* 4H-silicon carbide, Sc_Si–Ga_Si, in its lowest form at each charge: r²SCAN (remark: not checked against measurements) relaxation volume ΔV_rel of the -1 charge state, Fermi energy at the valence band edge 13.4 Å^3, relaxation volume in charge state -1 with the Fermi level at the conduction band minimum 13.0 Å^3, biaxial strain coefficient of the formation energy ((001) plane, tensile strain positive) in charge state -1, Fermi energy at the valence-band maximum -383 meV/%, strain sensitivity of the defect formation energy under [100] uniaxial tensile stress, signed minimum over orientations (q = -1, Fermi level at VBM) -161 meV/%, strain coefficient of the formation energy (tension positive) for uniaxial loading along [100] with free lateral relaxation, most positive over orientations, charge -1, Fermi level at EV -149 meV/%